Relaxed structures from a DFT study of a neutral Al atom on Si's site in clean Si(001)-2×1, strained by +1.5% in its plane

They can include metastable forms and reference structures, such as a clean host or a free molecule. Learned potentials proposed many of the starting structures, and made any amorphous part.

A slab (AlH32Si223, net moment 1 μB), relaxed in r2SCAN+rVV10 with the first 64 atoms held:
256
Lattice="15.6054 0 0 0 15.6054 0 0 0 32.5" pbc="T T F"
H 1.144 1.951 6
H 2.758 1.951 6
H 5.045 1.951 6
H 6.659 1.951 6
H 8.946 1.951 6
H 10.56 1.951 6
H 12.848 1.951 6
H 14.462 1.951 6
H 1.144 5.852 6
H 2.758 5.852 6
H 5.045 5.852 6
H 6.659 5.852 6
H 8.946 5.852 6
H 10.56 5.852 6
H 12.848 5.852 6
H 14.462 5.852 6
H 1.144 9.753 6
H 2.758 9.753 6
H 5.045 9.753 6
H 6.659 9.753 6
H 8.946 9.753 6
H 10.56 9.753 6
H 12.848 9.753 6
H 14.462 9.753 6
H 1.144 13.655 6
H 2.758 13.655 6
H 5.045 13.655 6
H 6.659 13.655 6
H 8.946 13.655 6
H 10.56 13.655 6
H 12.848 13.655 6
H 14.462 13.655 6
Si 0 1.951 6.955
Si 3.901 1.951 6.955
Si 7.803 1.951 6.955
Si 11.704 1.951 6.955
Si 0 5.852 6.955
Si 3.901 5.852 6.955
Si 7.803 5.852 6.955
Si 11.704 5.852 6.955
Si 0 9.753 6.955
Si 3.901 9.753 6.955
Si 7.803 9.753 6.955
Si 11.704 9.753 6.955
Si 0 13.655 6.955
Si 3.901 13.655 6.955
Si 7.803 13.655 6.955
Si 11.704 13.655 6.955
Si 0 0 8.3
Si 3.901 0 8.3
Si 7.803 0 8.3
Si 11.704 0 8.3
Si 0 3.901 8.3
Si 3.901 3.901 8.3
Si 7.803 3.901 8.3
Si 11.704 3.901 8.3
Si 0 7.803 8.3
Si 3.901 7.803 8.3
Si 7.803 7.803 8.3
Si 11.704 7.803 8.3
Si 0 11.704 8.3
Si 3.901 11.704 8.3
Si 7.803 11.704 8.3
Si 11.704 11.704 8.3
Si 1.951 0 9.639
Si 5.852 0 9.647
Si 9.754 0 9.639
Si 13.655 0 9.647
Si 1.951 3.902 9.638
Si 5.852 3.902 9.646
Si 9.753 3.902 9.639
Si 13.654 3.902 9.646
Si 1.951 7.802 9.638
Si 5.852 7.802 9.646
Si 9.754 7.802 9.639
Si 13.655 7.802 9.646
Si 1.95 11.704 9.638
Si 5.852 11.704 9.647
Si 9.753 11.704 9.639
Si 13.654 11.704 9.647
Si 1.951 1.952 10.978
Si 5.853 1.951 10.992
Si 9.753 1.951 10.978
Si 13.654 1.951 10.992
Si 1.951 5.852 10.979
Si 5.853 5.852 10.993
Si 9.753 5.852 10.979
Si 13.654 5.852 10.993
Si 1.95 9.752 10.978
Si 5.853 9.753 10.992
Si 9.753 9.753 10.978
Si 13.654 9.753 10.992
Si 1.951 13.655 10.978
Si 5.853 13.655 10.993
Si 9.753 13.655 10.978
Si 13.654 13.655 10.993
Si 0.008 1.952 12.327
Si 3.893 1.952 12.328
Si 7.811 1.951 12.329
Si 11.695 1.953 12.329
Si 0.008 5.852 12.329
Si 3.893 5.852 12.329
Si 7.812 5.852 12.33
Si 11.695 5.852 12.33
Si 0.008 9.752 12.328
Si 3.893 9.752 12.327
Si 7.812 9.751 12.329
Si 11.695 9.753 12.329
Si 0.009 13.656 12.328
Si 3.893 13.654 12.328
Si 7.813 13.654 12.33
Si 11.694 13.655 12.33
Si 0.008 0.003 13.671
Si 3.885 0.001 13.669
Si 7.813 0.001 13.673
Si 11.686 0.002 13.672
Si 0.014 3.901 13.673
Si 3.894 3.902 13.674
Si 7.82 3.901 13.674
Si 11.694 3.902 13.676
Si 0.007 7.802 13.674
Si 3.887 7.803 13.673
Si 7.813 7.802 13.676
Si 11.687 7.803 13.674
Si 0.016 11.703 13.669
Si 3.893 11.701 13.671
Si 7.82 11.702 13.672
Si 11.694 11.703 13.673
Si 1.947 0.002 15.04
Si 5.846 -0.001 14.985
Si 9.749 0.005 15.046
Si 13.649 0.006 14.986
Si 1.954 3.902 15.042
Si 5.859 3.902 14.99
Si 9.757 3.903 15.048
Si 13.658 3.903 14.992
Si 1.947 7.803 15.042
Si 5.848 7.801 14.992
Si 9.75 7.801 15.048
Si 13.648 7.802 14.99
Si 1.955 11.702 15.04
Si 5.858 11.698 14.987
Si 9.757 11.699 15.046
Si 13.66 11.705 14.986
Si 5.852 1.949 16.318
Si 13.647 1.953 16.326
Si 5.858 5.852 16.326
Si 13.649 5.853 16.326
Si 5.86 9.751 16.326
Si 13.654 9.755 16.319
Si 5.849 13.65 16.312
Si 13.657 13.659 16.312
Si 1.949 1.952 16.398
Si 9.752 1.954 16.407
Si 1.951 5.852 16.396
Si 9.753 5.852 16.406
Si 9.755 9.75 16.407
Si 1.952 9.752 16.398
Si 1.951 13.655 16.392
Si 9.753 13.655 16.394
Si 3.943 1.949 17.699
Si 7.756 1.954 17.707
Si 11.742 1.965 17.718
Si 15.56 1.953 17.701
Si 3.943 5.848 17.7
Si 7.764 5.852 17.715
Si 11.742 5.852 17.715
Si 15.564 5.857 17.7
Si 7.766 9.739 17.719
Si 11.751 9.75 17.708
Si 3.946 9.752 17.701
Si 15.564 9.756 17.7
Si 7.758 13.648 17.692
Si 3.941 13.65 17.696
Si 11.749 13.66 17.692
Si 15.566 13.659 17.696
Si 11.78 0.001 19.041
Si 15.569 0.001 19.044
Si 3.933 3.899 19.046
Si 15.516 3.907 19.039
Si 3.99 7.799 19.039
Si 15.573 7.807 19.046
Si 3.938 11.703 19.045
Si 7.727 11.703 19.042
Si 11.749 11.713 19.035
Si 15.527 11.71 19.037
Si 3.979 15.6 19.037
Si 7.758 15.595 19.034
Si 7.728 3.902 19.055
Si 11.707 3.912 19.076
Si 7.8 7.791 19.078
Si 11.777 7.801 19.057
Si 9.769 15.578 20.25
Si 1.982 0 20.26
Si 1.913 3.897 20.254
Si 9.698 3.915 20.312
Si 1.988 7.809 20.255
Si 9.809 7.783 20.316
Si 1.92 11.706 20.26
Si 9.739 11.727 20.251
Si 13.68 0.001 20.504
Si 5.822 3.898 20.51
Si 13.622 3.906 20.51
Si 5.884 7.8 20.51
Si 13.685 7.808 20.51
Si 5.827 11.704 20.504
Si 13.633 11.715 20.502
Si 5.874 15.595 20.501
Si 9.752 1.924 21.518
Si 9.756 9.776 21.521
Si 1.945 1.95 21.575
Si 1.951 5.853 21.553
Si 1.957 9.755 21.576
Si 1.95 13.656 21.574
Si 9.753 13.653 21.587
Al 9.753 5.845 21.842
Si 5.832 1.941 21.887
Si 13.655 1.953 21.889
Si 5.774 5.849 21.908
Si 13.731 5.857 21.908
Si 5.852 9.752 21.89
Si 13.674 9.764 21.889
Si 5.851 13.651 21.902
Si 13.656 13.66 21.903
Si 11.558 1.88 23.042
Si 7.949 9.828 23.045
Si 3.772 1.843 23.117
Si 7.92 1.979 23.061
Si 0.114 2.05 23.114
Si 0.169 5.748 23.112
Si 3.732 5.957 23.113
Si 3.787 9.654 23.115
Si 11.586 9.726 23.065
Si 0.129 9.862 23.118
Si 7.918 13.521 23.124
Si 0.122 13.554 23.114
Si 3.779 13.756 23.114
Si 11.589 13.791 23.124
Si 7.651 5.78 23.359
Si 11.853 5.938 23.358
Si 0.999 0 23.843
Si 2.888 3.892 23.847
Si 1.014 7.812 23.847
Si 2.903 11.705 23.843
Si 10.685 11.746 23.837
Si 8.822 15.567 23.837
Si 10.853 3.976 23.877
Si 8.664 7.736 23.879
Si 8.562 3.878 24.332
Si 10.952 7.835 24.355
Si 11.044 0.054 24.519
Si 0.668 3.894 24.534
Si 3.234 7.81 24.535
Si 0.678 11.709 24.533
Si 8.463 11.655 24.521
Si 3.223 15.601 24.532

A slab (AlH32Si223, net moment 1 μB), relaxed in r2SCAN+rVV10 with the first 64 atoms held:
256
Lattice="15.6054 0 0 0 15.6054 0 0 0 32.5" pbc="T T F"
H 1.144 1.951 6
H 2.758 1.951 6
H 5.045 1.951 6
H 6.659 1.951 6
H 8.946 1.951 6
H 10.56 1.951 6
H 12.848 1.951 6
H 14.462 1.951 6
H 1.144 5.852 6
H 2.758 5.852 6
H 5.045 5.852 6
H 6.659 5.852 6
H 8.946 5.852 6
H 10.56 5.852 6
H 12.848 5.852 6
H 14.462 5.852 6
H 1.144 9.753 6
H 2.758 9.753 6
H 5.045 9.753 6
H 6.659 9.753 6
H 8.946 9.753 6
H 10.56 9.753 6
H 12.848 9.753 6
H 14.462 9.753 6
H 1.144 13.655 6
H 2.758 13.655 6
H 5.045 13.655 6
H 6.659 13.655 6
H 8.946 13.655 6
H 10.56 13.655 6
H 12.848 13.655 6
H 14.462 13.655 6
Si 0 1.951 6.955
Si 3.901 1.951 6.955
Si 7.803 1.951 6.955
Si 11.704 1.951 6.955
Si 0 5.852 6.955
Si 3.901 5.852 6.955
Si 7.803 5.852 6.955
Si 11.704 5.852 6.955
Si 0 9.753 6.955
Si 3.901 9.753 6.955
Si 7.803 9.753 6.955
Si 11.704 9.753 6.955
Si 0 13.655 6.955
Si 3.901 13.655 6.955
Si 7.803 13.655 6.955
Si 11.704 13.655 6.955
Si 0 0 8.3
Si 3.901 0 8.3
Si 7.803 0 8.3
Si 11.704 0 8.3
Si 0 3.901 8.3
Si 3.901 3.901 8.3
Si 7.803 3.901 8.3
Si 11.704 3.901 8.3
Si 0 7.803 8.3
Si 3.901 7.803 8.3
Si 7.803 7.803 8.3
Si 11.704 7.803 8.3
Si 0 11.704 8.3
Si 3.901 11.704 8.3
Si 7.803 11.704 8.3
Si 11.704 11.704 8.3
Si 1.95 0 9.638
Si 5.852 0 9.647
Si 9.753 0 9.639
Si 13.654 0 9.647
Si 1.951 3.902 9.638
Si 5.852 3.902 9.646
Si 9.754 3.902 9.639
Si 13.655 3.902 9.646
Si 1.951 7.802 9.638
Si 5.852 7.802 9.646
Si 9.753 7.802 9.638
Si 13.654 7.802 9.646
Si 1.951 11.704 9.638
Si 5.852 11.704 9.647
Si 9.754 11.704 9.639
Si 13.655 11.704 9.647
Si 1.95 1.952 10.978
Si 5.853 1.951 10.992
Si 9.753 1.951 10.978
Si 13.654 1.951 10.992
Si 1.951 5.852 10.979
Si 5.853 5.852 10.993
Si 9.753 5.852 10.979
Si 13.654 5.852 10.993
Si 1.951 9.752 10.978
Si 5.853 9.753 10.992
Si 9.753 9.753 10.978
Si 13.654 9.753 10.992
Si 1.951 13.655 10.978
Si 5.853 13.655 10.993
Si 9.753 13.655 10.978
Si 13.654 13.655 10.993
Si 0.008 1.952 12.328
Si 3.893 1.953 12.327
Si 7.812 1.952 12.329
Si 11.695 1.952 12.329
Si 0.008 5.852 12.329
Si 3.893 5.852 12.329
Si 7.812 5.851 12.33
Si 11.695 5.853 12.33
Si 0.008 9.751 12.327
Si 3.893 9.752 12.328
Si 7.812 9.752 12.329
Si 11.695 9.752 12.329
Si 0.009 13.653 12.328
Si 3.893 13.656 12.328
Si 7.812 13.654 12.33
Si 11.694 13.655 12.33
Si 0.016 0 13.669
Si 3.893 0.003 13.671
Si 7.821 0.002 13.672
Si 11.694 0.001 13.673
Si 0.007 3.902 13.674
Si 3.887 3.902 13.673
Si 7.813 3.902 13.676
Si 11.686 3.902 13.674
Si 0.014 7.802 13.673
Si 3.894 7.802 13.674
Si 7.82 7.802 13.674
Si 11.694 7.803 13.676
Si 0.008 11.701 13.671
Si 3.885 11.704 13.669
Si 7.813 11.702 13.673
Si 11.686 11.702 13.672
Si 1.954 0.002 15.04
Si 5.858 0.006 14.986
Si 9.757 0.005 15.046
Si 13.661 -0.001 14.985
Si 1.947 3.902 15.041
Si 5.848 3.903 14.992
Si 9.75 3.903 15.048
Si 13.648 3.902 14.99
Si 1.954 7.803 15.041
Si 5.859 7.802 14.99
Si 9.757 7.801 15.048
Si 13.658 7.801 14.992
Si 1.947 11.702 15.04
Si 5.846 11.705 14.985
Si 9.749 11.699 15.046
Si 13.649 11.698 14.986
Si 13.654 1.949 16.318
Si 5.86 1.953 16.325
Si 5.859 5.852 16.326
Si 13.648 5.852 16.326
Si 5.853 9.755 16.318
Si 13.647 9.751 16.325
Si 5.849 13.659 16.312
Si 13.658 13.65 16.312
Si 1.952 1.952 16.398
Si 9.755 1.954 16.407
Si 1.951 5.852 16.396
Si 9.753 5.852 16.407
Si 9.752 9.75 16.408
Si 1.949 9.752 16.398
Si 1.951 13.655 16.391
Si 9.753 13.655 16.394
Si 15.563 1.949 17.699
Si 3.946 1.952 17.7
Si 7.765 1.966 17.718
Si 11.751 1.953 17.708
Si 15.564 5.849 17.699
Si 3.943 5.855 17.699
Si 7.765 5.852 17.716
Si 11.742 5.852 17.716
Si 11.742 9.738 17.719
Si 3.944 9.755 17.699
Si 7.756 9.75 17.708
Si 15.56 9.753 17.7
Si 11.75 13.648 17.692
Si 3.941 13.659 17.695
Si 7.757 13.661 17.691
Si 15.566 13.651 17.695
Si 3.937 0.001 19.044
Si 7.726 0.001 19.04
Si 3.991 3.905 19.039
Si 15.573 3.899 19.046
Si 3.934 7.806 19.045
Si 15.516 7.799 19.039
Si 3.981 11.709 19.036
Si 7.758 11.714 19.035
Si 11.78 11.703 19.041
Si 15.57 11.703 19.045
Si 11.749 15.595 19.035
Si 15.526 15.601 19.036
Si 7.801 3.912 19.078
Si 11.777 3.901 19.056
Si 7.73 7.802 19.057
Si 11.705 7.791 19.079
Si 9.769 11.729 20.249
Si 9.737 15.58 20.248
Si 1.918 -0.001 20.259
Si 1.988 3.896 20.253
Si 9.81 3.919 20.316
Si 1.914 7.808 20.253
Si 9.697 7.784 20.319
Si 1.983 11.705 20.259
Si 5.826 0 20.504
Si 5.885 3.906 20.51
Si 13.684 3.898 20.51
Si 5.822 7.807 20.51
Si 13.622 7.799 20.51
Si 5.874 11.715 20.502
Si 13.68 11.704 20.505
Si 13.632 15.594 20.502
Si 9.756 1.925 21.518
Si 9.751 9.779 21.52
Si 1.955 1.95 21.574
Si 1.951 5.852 21.551
Si 1.947 9.754 21.574
Si 1.95 13.655 21.573
Si 9.753 13.655 21.585
Al 9.754 5.85 21.848
Si 13.674 1.941 21.889
Si 5.852 1.953 21.889
Si 13.732 5.85 21.908
Si 5.775 5.856 21.908
Si 5.834 9.763 21.889
Si 13.654 9.751 21.891
Si 5.851 13.659 21.902
Si 13.655 13.65 21.903
Si 7.95 1.879 23.043
Si 11.557 9.827 23.045
Si 0.129 1.84 23.118
Si 11.586 1.983 23.064
Si 3.786 2.052 23.112
Si 3.731 5.748 23.11
Si 0.171 5.957 23.11
Si 0.116 9.652 23.112
Si 7.921 9.721 23.066
Si 3.774 9.864 23.118
Si 11.588 13.521 23.125
Si 3.779 13.553 23.113
Si 0.123 13.755 23.114
Si 7.918 13.79 23.125
Si 11.857 5.776 23.362
Si 7.651 5.936 23.361
Si 2.902 0 23.839
Si 1.013 3.89 23.844
Si 2.889 7.815 23.844
Si 0.999 11.703 23.84
Si 8.819 11.742 23.837
Si 10.685 15.568 23.837
Si 8.655 3.975 23.878
Si 10.846 7.733 23.877
Si 10.945 3.877 24.342
Si 8.557 7.832 24.356
Si 8.463 0.052 24.518
Si 3.232 3.895 24.531
Si 0.669 7.81 24.533
Si 3.224 11.71 24.534
Si 11.041 11.655 24.521
Si 0.678 15.599 24.533

A slab (AlH32Si223, net moment 1 μB), relaxed in r2SCAN+rVV10 with the first 64 atoms held:
256
Lattice="15.6054 0 0 0 15.6054 0 0 0 32.5" pbc="T T F"
H 1.144 1.951 6
H 2.758 1.951 6
H 5.045 1.951 6
H 6.659 1.951 6
H 8.946 1.951 6
H 10.56 1.951 6
H 12.848 1.951 6
H 14.462 1.951 6
H 1.144 5.852 6
H 2.758 5.852 6
H 5.045 5.852 6
H 6.659 5.852 6
H 8.946 5.852 6
H 10.56 5.852 6
H 12.848 5.852 6
H 14.462 5.852 6
H 1.144 9.753 6
H 2.758 9.753 6
H 5.045 9.753 6
H 6.659 9.753 6
H 8.946 9.753 6
H 10.56 9.753 6
H 12.848 9.753 6
H 14.462 9.753 6
H 1.144 13.655 6
H 2.758 13.655 6
H 5.045 13.655 6
H 6.659 13.655 6
H 8.946 13.655 6
H 10.56 13.655 6
H 12.848 13.655 6
H 14.462 13.655 6
Si 0 1.951 6.955
Si 3.901 1.951 6.955
Si 7.803 1.951 6.955
Si 11.704 1.951 6.955
Si 0 5.852 6.955
Si 3.901 5.852 6.955
Si 7.803 5.852 6.955
Si 11.704 5.852 6.955
Si 0 9.753 6.955
Si 3.901 9.753 6.955
Si 7.803 9.753 6.955
Si 11.704 9.753 6.955
Si 0 13.655 6.955
Si 3.901 13.655 6.955
Si 7.803 13.655 6.955
Si 11.704 13.655 6.955
Si 0 0 8.3
Si 3.901 0 8.3
Si 7.803 0 8.3
Si 11.704 0 8.3
Si 0 3.901 8.3
Si 3.901 3.901 8.3
Si 7.803 3.901 8.3
Si 11.704 3.901 8.3
Si 0 7.803 8.3
Si 3.901 7.803 8.3
Si 7.803 7.803 8.3
Si 11.704 7.803 8.3
Si 0 11.704 8.3
Si 3.901 11.704 8.3
Si 7.803 11.704 8.3
Si 11.704 11.704 8.3
Si 1.951 0 9.639
Si 5.852 0 9.646
Si 9.753 0 9.639
Si 13.655 0 9.642
Si 1.95 3.901 9.64
Si 5.852 3.902 9.647
Si 9.753 3.901 9.639
Si 13.654 3.901 9.646
Si 1.951 7.803 9.64
Si 5.852 7.803 9.647
Si 9.754 7.803 9.639
Si 13.655 7.803 9.646
Si 1.95 11.704 9.64
Si 5.852 11.704 9.647
Si 9.753 11.704 9.639
Si 13.654 11.704 9.646
Si 1.951 1.949 10.98
Si 13.654 1.948 10.988
Si 5.852 1.95 10.992
Si 9.752 1.95 10.979
Si 1.951 5.852 10.981
Si 5.852 5.852 10.994
Si 9.753 5.852 10.98
Si 13.654 5.852 10.992
Si 1.951 9.753 10.981
Si 5.852 9.753 10.994
Si 9.753 9.753 10.98
Si 13.654 9.753 10.992
Si 1.952 13.656 10.981
Si 5.853 13.655 10.992
Si 9.753 13.655 10.979
Si 13.654 13.658 10.988
Si 0.005 1.947 12.326
Si 11.698 1.948 12.325
Si 3.895 1.951 12.331
Si 7.81 1.95 12.33
Si 0.007 5.852 12.329
Si 3.894 5.852 12.331
Si 7.811 5.853 12.331
Si 11.696 5.852 12.329
Si 0.007 9.753 12.329
Si 3.894 9.753 12.331
Si 7.811 9.752 12.331
Si 11.696 9.754 12.329
Si 0.005 13.658 12.326
Si 3.896 13.655 12.331
Si 7.811 13.655 12.33
Si 11.698 13.658 12.325
Si 0.007 0 13.676
Si 3.89 0 13.675
Si 7.81 0 13.676
Si 11.686 0.001 13.673
Si 0.012 3.896 13.666
Si 3.895 3.901 13.675
Si 7.817 3.901 13.674
Si 11.699 3.897 13.667
Si 0.008 7.802 13.675
Si 3.887 7.803 13.676
Si 7.81 7.802 13.677
Si 11.687 7.803 13.673
Si 0.012 11.708 13.666
Si 3.895 11.705 13.675
Si 7.817 11.704 13.674
Si 11.699 11.709 13.667
Si 1.949 0 15.042
Si 5.85 0 14.999
Si 9.748 0 15.047
Si 13.645 0 14.993
Si 1.949 3.896 15.033
Si 5.859 3.906 14.996
Si 9.763 3.896 15.034
Si 13.659 3.902 14.989
Si 1.946 7.803 15.043
Si 5.847 7.803 14.997
Si 9.75 7.803 15.045
Si 13.647 7.803 14.991
Si 1.949 11.709 15.033
Si 5.859 11.7 14.997
Si 9.764 11.709 15.034
Si 13.66 11.704 14.989
Si 5.854 1.954 16.33
Si 13.653 1.953 16.325
Si 5.851 5.853 16.333
Si 13.655 5.851 16.325
Si 5.851 9.752 16.334
Si 13.655 9.754 16.325
Si 5.854 13.651 16.329
Si 13.653 13.652 16.324
Si 1.955 1.951 16.395
Si 9.749 1.953 16.401
Si 1.948 5.841 16.386
Si 9.756 5.84 16.388
Si 1.948 9.765 16.386
Si 9.756 9.765 16.388
Si 1.955 13.654 16.395
Si 9.749 13.653 16.401
Si 15.569 1.95 17.698
Si 3.942 1.955 17.71
Si 7.764 1.957 17.718
Si 11.738 1.955 17.707
Si 3.924 5.857 17.698
Si 7.779 5.858 17.697
Si 11.741 5.853 17.704
Si 15.568 5.855 17.701
Si 3.924 9.748 17.698
Si 7.78 9.748 17.697
Si 11.741 9.752 17.704
Si 15.568 9.751 17.701
Si 3.942 13.65 17.71
Si 7.763 13.649 17.718
Si 11.739 13.65 17.706
Si 15.569 13.656 17.698
Si 3.984 -0.001 19.048
Si 11.785 0 19.041
Si 15.579 0 19.043
Si 15.533 3.9 19.036
Si 3.954 7.802 19.026
Si 7.8 7.803 19.029
Si 15.532 11.705 19.036
Si 7.762 0 19.06
Si 3.937 3.907 19.052
Si 7.71 3.915 19.058
Si 11.734 3.908 19.058
Si 11.798 7.803 19.052
Si 15.577 7.803 19.056
Si 3.936 11.697 19.051
Si 7.71 11.69 19.058
Si 11.734 11.698 19.057
Si 9.794 7.803 20.248
Si 1.984 0 20.27
Si 9.787 0 20.263
Si 1.92 3.903 20.267
Si 9.713 3.903 20.281
Si 1.983 7.802 20.264
Si 1.92 11.702 20.267
Si 9.713 11.704 20.28
Si 5.873 0 20.528
Si 13.686 0 20.496
Si 5.814 3.886 20.536
Si 13.637 3.891 20.497
Si 13.691 7.803 20.499
Si 5.814 11.718 20.535
Si 13.637 11.714 20.497
Al 5.884 7.803 20.555
Si 9.754 1.948 21.588
Si 1.944 1.953 21.579
Si 1.964 5.851 21.587
Si 9.732 5.875 21.598
Si 9.731 9.733 21.595
Si 1.964 9.754 21.587
Si 1.945 13.652 21.579
Si 9.754 13.658 21.589
Si 5.835 1.941 21.911
Si 13.665 1.943 21.891
Si 13.703 5.845 21.879
Si 13.702 9.761 21.879
Si 5.835 13.664 21.911
Si 13.665 13.662 21.891
Si 5.825 5.785 21.965
Si 5.825 9.82 21.964
Si 11.603 1.824 23.11
Si 3.761 1.855 23.133
Si 0.115 2.049 23.118
Si 7.916 2.035 23.125
Si 0.139 5.736 23.127
Si 11.639 5.863 23.081
Si 11.636 9.742 23.079
Si 0.139 9.868 23.126
Si 0.115 13.556 23.117
Si 7.915 13.566 23.126
Si 3.761 13.751 23.133
Si 11.603 13.781 23.111
Si 7.882 5.7 23.152
Si 3.772 5.915 23.166
Si 3.772 9.691 23.165
Si 7.883 9.903 23.15
Si 0.991 0 23.85
Si 10.724 3.85 23.862
Si 2.854 3.889 23.896
Si 0.992 7.802 23.857
Si 8.616 7.801 23.867
Si 2.854 11.717 23.896
Si 10.722 11.755 23.862
Si 8.819 15.603 23.852
Si 10.912 7.802 24.182
Si 3.213 0 24.538
Si 8.509 3.87 24.539
Si 3.211 7.803 24.524
Si 8.507 11.732 24.543
Si 11.05 0 24.552
Si 0.622 3.883 24.561
Si 0.622 11.722 24.559
